Experimentally, unstrained Mn4N (Pm-3m) has a saturation moment per atom of 0.2 μB (0 K). Within PBEsol, tetramanganese nitride (Mn4N) [#221] ([111] axis strained uniaxially by -1.6%) (remark: doubtful) is found to have a net magnetization of 0.3 μB/atom.

Within PET-OMAD-S (machine-learned potential), GaZnY [#187] is found to have a polycrystalline shear modulus in the Voigt-Reuss-Hill approximation of 50.62 GPa, a VRH-averaged elastic modulus E of 123.5 GPa, an energy difference ΔE with respect to the P63/mmc phase of 8.75 meV/atom, a Poisson's ratio (Hill) of 0.220, a longitudinal sound velocity vl (polycrystalline) of 4.702 km s⁻¹ and a speed of sound (shear waves, polycrystal) of 2.819 km s⁻¹.

Within PET-OMat-S (machine-learned potential), CrRbTe2 [#15] is found to have a Debye temperature ΘD from the average sound velocity of 93.43 K.

Within PET-OMAD-S (machine-learned potential), Li3PSe4 [I-42m] is found to have a polycrystalline shear modulus in the Voigt-Reuss-Hill approximation of 7.79 GPa, a VRH-averaged elastic modulus E of 21.47 GPa, an elastic stiffness c11 of 38.41 GPa, an elastic stiffness c12 of 24.34 GPa, an elastic stiffness c13 of 27.01 GPa and an elastic stiffness c33 of 31.01 GPa.

AlIn2Cd3 [#65] (ε_biax = -3.6% in the (001) plane) was studied in BEEF-vdW, where its density of states within about 0.2 eV of the Fermi energy equals 0.363 states/eV per atom.

Ru2MoTi [#123] (ε_biax = -0.8% in the (100) plane) was studied in PET-MAD-S 1.6 (machine-learned potential), where its mean atomic volume equals 14 Å³ per atom.

Within WC, Ni3PtCo2 [#156] (ε_biax = -1.2% in the (0001) plane) is found to have a mean atomic volume of 11 Å³ per atom.

Within WC, Fe3Ta2Nb [#123] is found to have a theoretical energy gap of 0.0 eV.

Zr2TiHfSe2Te6 [#1] was studied in HSE06+D3(BJ) (remark: doubtful: it includes the strain energy of another functional's geometry), where its heat of formation equals -1.1 eV per atom.

Al2NiIr2MnZr2 [#115] was studied in PET-OMat-S (machine-learned potential), where its polycrystalline shear modulus in the Voigt-Reuss-Hill approximation equals 65.47 GPa, its VRH-averaged elastic modulus E equals 174.4 GPa, its elastic stiffness c11 equals 267.4 GPa, its elastic stiffness c12 equals 115.3 GPa, its elastic stiffness c13 equals 135.8 GPa and its elastic stiffness c33 equals 246.9 GPa.

V8Cr [I4/mmm] was studied in PBEsol, where its bulk elastic modulus equals 205 GPa.

Pb2Sn3O8 [C2/m] was studied in r2SCAN, where its theoretical direct band gap equals 2.806 eV.

VMgH6 [#166] was studied in PBEsol+DMFT, where its maximum long-time d-shell magnetic moment in the paramagnetic phase equals 1.163 μB, its instantaneous d-shell moment (maximum over sites) equals 2.138 μB and its QP mass enhancement equals 2.470.

Ni2Fe5 [#12] was studied in MACE-MPA-0 (machine-learned potential), where its mean atomic volume equals 12 Å³ per atom.

Within HSEsol, lutetium sulfide (Lu2S3) [#62] ([001] axis strained uniaxially by -1%) is found to have a theoretical direct band gap of 1.400 eV.

La3TeO3 [#148] was studied in SevenNet-l3i5 (machine-learned potential), where its mean atomic volume equals 24 Å³ per atom.